Calculations on a Zn atom (bonded to 4 O; 2.59 Å from the defect) at an O vacancy holding two H (charge +2; as one H on metal and a hydroxyl; the missing O was bonded to 3 In and 1 Zn; nearest metals Zn at 1.8 Å, In at 2.2 Å, In at 2.3 Å, In at 2.8 Å and In at 3.0 Å) in amorphous In-Zn mixed oxide with a molar In-to-Zn ratio of 1:1 with r²SCAN (remark: not checked against measurements; a learned potential made the glass; without the cell's charged background, about 0.2 eV higher per unit of positive charge; with the core hole its sign may differ) yield an initial-state Zn 1s core-level binding energy shift relative to the Zn average in the defect-free film of 0.12 eV and a Zn 1s binding energy shift in the initial-state approximation, relative to the same atom without the defect of 0.15 eV.
Calculations on a Zn atom (bonded to 5 O; 3.45 Å from the defect) at an O vacancy (charge +2; the missing O was bonded to 2 In and 1 Zn; nearest metals Zn at 2.3 Å, In at 2.3 Å, In at 2.8 Å, In at 3.1 Å and In at 3.2 Å) in amorphous In-Ga-Zn-O (In:Ga:Zn = 2:1:3) with r²SCAN (remark: not checked against measurements; a learned potential made the glass; without the cell's charged background, about 0.2 eV higher per unit of positive charge; with the core hole its sign may differ) yield an initial-state Zn 1s core-level binding energy shift relative to the Zn average in the defect-free film of -0.52 eV and a Zn 1s binding energy shift in the initial-state approximation, relative to the same atom without the defect of 0.06 eV.
Calculations on a Zn atom (bonded to 4 O; 2.46 Å from the defect) at interstitial H (charge +1; as a hydroxyl; nearest metals Ga at 2.4 Å, Ga at 2.4 Å, Zn at 2.5 Å, Zn at 2.6 Å and Zn at 2.9 Å) in amorphous Ga-Zn oxide (Ga:Zn = 1:1) with r²SCAN (remark: not checked against measurements; a learned potential made the glass; without the cell's charged background, about 0.2 eV higher per unit of positive charge; with the core hole its sign may differ) yield an initial-state Zn 1s core-level binding energy shift relative to the Zn average in the defect-free film of 0.42 eV and a Zn 1s binding energy shift in the initial-state approximation, relative to the same atom without the defect of 0.30 eV.
With r²SCAN, we obtain for a Zn atom (bonded to 4 O; 3.78 Å from the defect) at an O vacancy with one H 2.6 Å away (charge +1; as H on metal; the missing O was bonded to 1 In and 3 Zn; the metals nearest to the vacant site are Zn at 2.4 Å, Zn at 2.6 Å, Zn at 2.7 Å, In at 2.9 Å and Zn at 3.1 Å) in amorphous In-Zn mixed oxide with a molar In-to-Zn ratio of 1:5 (remark: not checked against measurements; a learned potential made the glass; includes a lasting rearrangement of the glass; without the cell's charged background, about 0.2 eV higher per unit of positive charge; with the core hole its sign may differ) an initial-state Zn 1s core-level binding energy shift relative to the Zn average in the defect-free film of -0.05 eV and a Zn 1s binding energy shift in the initial-state approximation, relative to the same atom without the defect of -0.03 eV.
With r²SCAN, we obtain for a Zn atom (bonded to 3 O; to 4 O without the defect; 3.22 Å from the defect) at interstitial H (charge -1; as a hydroxyl; nearest metals Ga at 2.5 Å, Zn at 2.5 Å, Zn at 2.6 Å, Ga at 2.7 Å and In at 2.9 Å) in amorphous In-Ga-Zn oxide (In:Ga:Zn = 1:3:2) (remark: not checked against measurements; a learned potential made the glass; metals trap two of the electrons, and in HSE06 such forms are almost never as stable as charge +1; includes a lasting rearrangement of the glass; without the cell's charged background, about 0.2 eV higher per unit of positive charge; with the core hole its sign may differ) an initial-state Zn 1s core-level binding energy shift relative to the Zn average in the defect-free film of 0.23 eV and a Zn 1s binding energy shift in the initial-state approximation, relative to the same atom without the defect of 0.42 eV.
Calculations on a Zn atom (bonded to 3 O; to 4 O without the defect; 2.14 Å from the defect) at an O vacancy with two H 3.4 and 5.8 Å away (charge +2; as one H on metal and a hydroxyl; the missing O was bonded to 2 Ga and 1 Zn; the metals nearest to the vacant site are Ga at 1.7 Å, Ga at 2.0 Å, Zn at 2.2 Å, Ga at 3.3 Å and Zn at 3.4 Å) in amorphous Ga-Zn mixed oxide with a molar Ga-to-Zn ratio of 2:1 with r²SCAN (remark: not checked against measurements; a learned potential made the glass; includes a lasting rearrangement of the glass; without the cell's charged background, about 0.2 eV higher per unit of positive charge; with the core hole its sign may differ) yield an initial-state Zn 1s core-level binding energy shift relative to the Zn average in the defect-free film of 1.04 eV and a Zn 1s binding energy shift in the initial-state approximation, relative to the same atom without the defect of 0.79 eV.
Calculations on a Zn atom (neighbours O at 2.00, 2.01, 2.02 and 2.16 Å; H at 1.77 Å; nearest metal Zn at 2.92 Å; 1.77 Å from the defect) at interstitial H (charge -1; as H on metal; nearest metals Zn at 1.8 Å, Zn at 1.8 Å, Zn at 2.6 Å, Zn at 2.8 Å and Zn at 2.8 Å) in amorphous Ga-Zn oxide (Ga:Zn = 1:5) with r²SCAN (remark: not checked against measurements; a learned potential made the glass; usually not the lowest form at this charge; without the cell's charged background, about 0.2 eV higher per unit of positive charge; with the core hole its sign may differ) yield an initial-state Zn 1s core-level binding energy shift relative to the Zn average in the defect-free film of -0.16 eV and a Zn 1s binding energy shift in the initial-state approximation, relative to the same atom without the defect of -0.05 eV.
Calculations on a Zn atom (neighbours O at 1.94, 1.99 and 2.14 Å; H at 1.58 Å; nearest metal Zn at 2.77 Å; 1.58 Å from the defect) at an O vacancy with one H 3.7 Å away (charge -1; as H on metal; the missing O was bonded to 2 In and 2 Zn; the metals nearest to the vacant site are Zn at 1.8 Å, In at 2.0 Å, Zn at 2.3 Å, In at 2.7 Å and In at 3.4 Å) in amorphous In-Ga-Zn-O (In:Ga:Zn = 5:1:6) with r²SCAN (remark: not checked against measurements; a learned potential made the glass; it may ionize in a larger cell; metals trap two of the electrons, and in HSE06 such forms are almost never as stable as charge +1; without the cell's charged background, about 0.2 eV higher per unit of positive charge; with the core hole its sign may differ) yield an initial-state Zn 1s core-level binding energy shift relative to the Zn average in the defect-free film of 0.45 eV and a Zn 1s binding energy shift in the initial-state approximation, relative to the same atom without the defect of 0.30 eV.
With r²SCAN, we obtain for a Zn atom (bonded to 4 O; 3.18 Å from the defect) at an O vacancy holding one H (charge -1; as H on metal; the missing O was bonded to 3 In and 1 Ga; nearest metals In at 2.0 Å, Ga at 2.1 Å, In at 2.2 Å, In at 2.2 Å and Zn at 3.3 Å) in amorphous In-Ga-Zn oxide (In:Ga:Zn = 3:1:2) (remark: not checked against measurements; a learned potential made the glass; it may ionize in a larger cell; metals trap two of the electrons, and in HSE06 such forms are almost never as stable as charge +1; without the cell's charged background, about 0.2 eV higher per unit of positive charge; with the core hole its sign may differ) an initial-state Zn 1s core-level binding energy shift relative to the Zn average in the defect-free film of 0.29 eV and a Zn 1s binding energy shift in the initial-state approximation, relative to the same atom without the defect of -0.13 eV.
With r²SCAN, we obtain for a Zn atom (bonded to 4 O; 2.46 Å from the defect) at interstitial H (charge +1; as a hydroxyl; nearest metals Zn at 2.5 Å, Zn at 2.5 Å, Zn at 2.5 Å, Zn at 2.8 Å and Zn at 2.8 Å) in amorphous Ga-Zn oxide (Ga:Zn = 1:2) (remark: not checked against measurements; a learned potential made the glass; without the cell's charged background, about 0.2 eV higher per unit of positive charge; with the core hole its sign may differ) an initial-state Zn 1s core-level binding energy shift relative to the Zn average in the defect-free film of 0.75 eV and a Zn 1s binding energy shift in the initial-state approximation, relative to the same atom without the defect of 0.30 eV.
Calculations on a Zn atom (neighbours O at 1.96, 2.04, 2.04, 2.07 and 2.25 Å; nearest metal Ga at 3.03 Å; 3.2 Å from the defect) at an O vacancy (charge +2; the missing O was bonded to 1 In, 2 Ga and 1 Zn; nearest metals In at 2.4 Å, Ga at 2.5 Å, Zn at 2.7 Å, Ga at 2.8 Å and Zn at 3.2 Å) in amorphous In-Ga-Zn-O (In:Ga:Zn = 1:4:1) with r²SCAN (remark: not checked against measurements; a learned potential made the glass; includes a lasting rearrangement of the glass; without the cell's charged background, about 0.2 eV higher per unit of positive charge; with the core hole its sign may differ) yield an initial-state Zn 1s core-level binding energy shift relative to the Zn average in the defect-free film of -0.32 eV and a Zn 1s binding energy shift in the initial-state approximation, relative to the same atom without the defect of -0.41 eV.
Calculations on a Zn atom (bonded to 3 O; to 4 O without the defect; 1.70 Å from the defect) at an O vacancy (charge 0; the missing O was bonded to 3 Zn; nearest metals Zn at 1.5 Å, Zn at 1.7 Å, Zn at 1.7 Å, Zn at 2.9 Å and Zn at 3.2 Å) in amorphous In-Zn mixed oxide with a molar In-to-Zn ratio of 1:2 with r²SCAN (remark: not checked against measurements; a learned potential made the glass; with the core hole its sign may differ) yield an initial-state Zn 1s core-level binding energy shift relative to the Zn average in the defect-free film of 0.88 eV and a Zn 1s binding energy shift in the initial-state approximation, relative to the same atom without the defect of 0.79 eV.